Simulation summary

## amorphous InGaZnO4 of low density (4.75 g/cm³), In atom (neighbours O at 2.09, 2.10, 2.15, 2.19 and 2.23 Å; nearest metal Ga at 2.99 Å; 4.68 Å from the defect) at an O vacancy holding one H (charge 0; as H on metal; the missing O was bonded to 1 In, 1 Ga and 1 Zn; nearest metals Zn at 1.7 Å, Ga at 1.9 Å, In at 2.8 Å, Ga at 3.2 Å and Zn at 3.7 Å)
r2SCAN results
remark: a learned potential made the glass; it may ionize in a larger cell; this form is never the stable one in HSE06
s contribution to the local spin moment in the PAW sphere: 0.008 electrons
on-site p spin magnetisation within the PAW radius: 0.000 electrons
d-orbital spin population in the atom's PAW sphere: 0.000 electrons

## gas-phase SnClI fragmenting into SnI and atomic chlorine
B2GP-PLYP-D3(BJ)//ωB97X-D3(BJ) results
remark: not checked against measurements
bond dissociation energy at 0 K: 3.80 eV